A surface Cu atom (bonded to 9 Cu, and to Cl of the adsorbate; 0.2 Å above the adsorbate-free surface's top heavy atom; one of 2 alike) beside intact adsorbed ZnCl2 on adsorbate-free Cu (111) facet (adsorbed at a surface density of 1.14 × 10¹⁴ per cm²) was studied in RPBE ΔSCF on r2SCAN+rVV10 geometries (remark: its lab check passed, but had no case like this; at best metastable, as a reacted form is lower), where its Cu 2p3/2 binding energy (referenced to the Fermi level, calibrated to one measured line) equals 932.48 eV and its E<sub>B</sub>(Cu 2p3/2) − E<sub>B</sub>(substrate Cu 2p3/2) equals -0.33 eV.